Computed values

When a neutral P antisite on the Ni site (P(Ni)) in Ni2 P2 U1 (I4/mmm, No. 139) (25-atom cell, chemical potentials of the pure elements) is calculated with optPBE-vdW (remark: doubtful: it includes the strain energy of another functional's geometry), the E_form is 2.4 eV.
When a neutral I antisite on the Au site (I(Au)) in Au1 Ba2 I1 O2 (R-3m, No. 166) (24-atom cell, chemical potentials of the pure elements) is calculated with vdW-DF3-opt1, the E_form is -0.9 eV.
We ran DFT-HSE06 on a neutral Fr vacancy (V(Fr)) in Cl1 Fr2 H1 (R-3m, No. 166) (28-atom cell, chemical potentials of the pure elements) (remark: doubtful: it includes the strain energy of another functional's geometry) and found that its E_form is 3.3 eV.
When a neutral Sn vacancy (V(Sn)) in Pd1 Sc1 Sn1 (P-62c, No. 190) (36-atom cell, chemical potentials of the pure elements) is calculated with PET-MAD-S 1.6 (machine-learned potential), the E_form is 2.3 eV.
We ran DFT-r2SCAN on a neutral Sr vacancy (V(Sr)) (site 3 of 3) in O1 Sn2 Sr6 (P2₁/c, No. 14) (36-atom cell, chemical potentials of the pure elements) (remark: doubtful) and found that its E_form is 0.7 eV.
We ran PET-OMAD-S (machine-learned potential) on a neutral Ta-on-Hf antisite in HfTaSe4 (P-3m1) (36-atom cell, from the pure elements) (remark: doubtful: it includes the strain energy of another functional's geometry) and found that its E_form is 1.6 eV.
We ran DFT-HSE06 on a neutral Ni-on-S antisite (site 2 of 4) in Zr2NiS4 (Cm) (35-atom cell, from the pure elements) and found that its E_form is 3.9 eV.
We ran r²SCAN+rVV10 on a neutral Co vacancy (6-fold site) in Zr4Co7Ge3Si3 (R3m) (34-atom cell, from the pure elements) (remark: doubtful: it includes the strain energy of another functional's geometry) and found that its E_form is 2.5 eV.
We ran TM on a neutral Te vacancy (site 3 of 5) in Cd2Hg4STe5 (P3m1) (36-atom cell, from the pure elements) (remark: doubtful: it includes the strain energy of another functional's geometry) and found that its E_form is 2.4 eV.
When a neutral Ge interstitial in La4Ge3 (I-43d) (28-atom cell, La-rich) is calculated with DFT-HSE06 (remark: doubtful: it includes the strain energy of another functional's geometry), the E_form is 3.3 eV.
We ran PET-OMat-S (machine-learned potential) on a neutral Mn vacancy (V(Mn)) (10-fold site) in Fe4 Mn8 Y1 (I4/mmm, No. 139) (26-atom cell, chemical potentials of the pure elements) and found that its E_form is 1.7 eV.
We ran DFT-PBEsol on a neutral Mg vacancy (V(Mg)) in Eu1 Mg2 Sb2 (P-3m1, No. 164) (30-atom cell, chemical potentials of the pure elements) and found that its E_form is 1.4 eV.
When a neutral Mn antisite on the Ti site (Mn(Ti)) in Al2 Fe1 Mn1 Rh2 Ti2 (P-4m2, No. 115) (32-atom cell, chemical potentials of the pure elements) is calculated with DFT-HSE06 (remark: doubtful: it includes the strain energy of another functional's geometry), the E_form is 0.9 eV.
When a neutral Zn vacancy in AgCu3Zn4 (P4/mmm) (32-atom cell, from the pure elements) is calculated with DFT-r2SCAN (remark: doubtful), the E_form is 1.1 eV.
When a neutral Sn interstitial in Pb4SnSe4Te (Cm) (30-atom cell, from the pure elements) is calculated with DFT-PBEsol, the E_form is 2.4 eV.
We ran r²SCAN+rVV10 on the neutral O interstitial (Oᵢ) in Ge5 Nb4 Pt5 (P1, No. 1) (28-atom cell, chemical potentials of the pure elements) and found that its E_form is -1.5 eV.
We ran DFT-HSE06 on the neutral Te self-interstitial (Teᵢ) in Ca1 La4 Te5 (I4/m, No. 87) (30-atom cell, chemical potentials of the pure elements) (remark: doubtful: it includes the strain energy of another functional's geometry) and found that its E_form is 1.4 eV.
We ran DFT-r2SCAN on a neutral Sb vacancy (Vac(Sb)) in Sb2 Ti6 V1 (P-62m, No. 189) (27-atom cell, chemical potentials of the pure elements) and found that its E_form is 3.6 eV.
When a neutral Te vacancy (V(Te)) (site 2 of 5) in La2 Te5 (Cmcm, No. 63) (28-atom host supercell, La-rich regime) is calculated with optB88-vdW (remark: doubtful: it includes the strain energy of another functional's geometry), the E_form is 1.5 eV.
We ran PET-OMat-S (machine-learned potential) on a neutral Au antisite on the Sc site (Au(Sc)) in Al3 Au1 Sc2 (R-3m, No. 166) (24-atom cell, chemical potentials of the pure elements) and found that its E_form is 1.0 eV.
When a neutral Ta vacancy (Vac(Ta)) in Rh2 Ta3 V3 (R32, No. 155) (32-atom cell, chemical potentials of the pure elements) is calculated with PET-MAD-S 1.6 (machine-learned potential), the E_form is 3.5 eV.
When a neutral Se antisite on the S site (Se(S)) (site 7 of 7) in ordered W₀.₂₅Mo₀.₇₅S₁.₇₅Se₀.₂₅ (Cm, No. 8) (24-atom cell, chemical potentials of the pure elements) is calculated with optB88-vdW (remark: doubtful: it includes the strain energy of another functional's geometry), the E_form is 0.8 eV.
We ran MACE-MPA-0 (machine-learned potential) on a neutral Ta vacancy (V(Ta)) (site 1 of 2) in Mg1 O8 Ta2 Zr1 (P2, No. 3) (24-atom cell, chemical potentials of the pure elements) and found that its E_form is 17.5 eV.
When a neutral F vacancy (V(F)) in ordered RbMg₀.₅Cd₀.₅F₃ (Fm-3m, No. 225) (30-atom cell, chemical potentials of the pure elements) is calculated with SevenNet-0 (machine-learned potential), the E_form is 3.9 eV.